DFT results

r2SCAN+D3(BJ) run on C4H2N2O4 [P2_1/c], at a pressure of 4.5 GPa finished: d_max from C to its first coordination shell = 1.521 Å, change in cell volume = -11.76 %
DFT-r2SCAN run on monoclinic silver carbonate, ε_[100] = -0.75%, uniaxial finished: d_max from C to its first coordination shell = 1.302 Å, average Poisson strain = 0.169 %
r2SCAN+D3(BJ) run on C13H9NSe [P2_12_12_1], at a pressure of 2 GPa finished: d_max from C to its first coordination shell = 1.444 Å, change in cell volume = -10.94 %
HSE06+D3 run on CS2 [Cmce] finished: d_max from C to its first coordination shell = 1.543 Å
DFT-PBEsol run on GeSi7C2 [Imm2], at a pressure of 3 GPa finished: d_max from C to its first coordination shell = 1.926 Å, change in cell volume = -9.966 %
DFT-r2SCAN run on ZrV2C [Cmcm], -1.2% biaxial strain in the (010) plane finished: d_max from C to its first coordination shell = 2.645 Å, relative change in the (010) interplanar spacing = 0.935 %
HSE06+D3 run on C2Cl4N3P [Cmcm], -0.75% biaxial strain in the (010) plane finished: d_max from C to its first coordination shell = 1.332 Å, relative change in the (010) interplanar spacing = 0.475 %
r2SCAN+D3(BJ) run on C10Br22 [P-1], ε_biax = -1.6% in the (100) plane finished: d_max from C to its first coordination shell = 1.596 Å, relative change in the (100) interplanar spacing = 1.476 %
r2SCAN+D3(BJ) run on C8O4Se2 [Pnnm] finished: d_max from C to its first coordination shell = 1.499 Å
r2SCAN+D3(BJ) run on C4H3N3 [Pc], at a pressure of 3 GPa finished: d_max from C to its first coordination shell = 1.400 Å, change in cell volume = -13.78 %
HSE06+D3 run on C6H4ClNO2 [P-1] finished: d_max from C to its first coordination shell = 1.474 Å
r2SCAN+D3(BJ) run on C5H5NO3 [Pnma] finished: d_max from C to its first coordination shell = 1.471 Å
rVV10 run on C6H9N3S2 [P2_1], at a pressure of 0.5 GPa finished: d_max from C to its first coordination shell = 1.689 Å, change in cell volume = -5.874 %
DFT-r2SCAN run on orthorhombic dimolybdenum carbide, ε_biax = +0.5% in the (100) plane finished: d_max from C to its first coordination shell = 2.134 Å, relative change in the (100) interplanar spacing = -0.466 %
r2SCAN+D3(BJ) run on C6H8I4Hg2N2 [P-1], at a pressure of 2 GPa finished: d_max from C to its first coordination shell = 1.479 Å, change in cell volume = -12.12 %
r2SCAN+D3(BJ) run on C2H6Br5SeTa [Cmc2_1], at a pressure of 4 GPa finished: d_max from C to its first coordination shell = 1.086 Å, change in cell volume = -17.25 %
r2SCAN+D3(BJ) run on C4N5Se3 [P-1] finished: d_max from C to its first coordination shell = 1.464 Å
r2SCAN+D3(BJ) run on C12H12N2Te2 [P-1], at a pressure of 1 GPa finished: d_max from C to its first coordination shell = 1.489 Å, change in cell volume = -6.989 %
r2SCAN+D3(BJ) run on C16H10O4S10 [P-1] finished: d_max from C to its first coordination shell = 1.498 Å
r2SCAN+D3(BJ) run on CN2OSe2 [P2_12_12_1], at a pressure of 2 GPa finished: d_max from C to its first coordination shell = 1.165 Å, change in cell volume = -10.94 %
r2SCAN+rVV10 run on C26H18N4Ni [Cmc2_1], at a pressure of 3 GPa finished: d_max from C to its first coordination shell = 1.428 Å, change in cell volume = -11.83 %
DFT-r2SCAN run on W2Si3C5 [Imm2], ε_[010] = -3%, uniaxial finished: d_max from C to its first coordination shell = 2.150 Å, average Poisson strain = 0.836 %
HSE06+D3 run on C8H8OSe2 [P-1], at a pressure of 1 GPa finished: d_max from C to its first coordination shell = 1.503 Å, change in cell volume = -7.231 %
rVV10 run on C10H7Sb3 [P-1] finished: d_max from C to its first coordination shell = 1.438 Å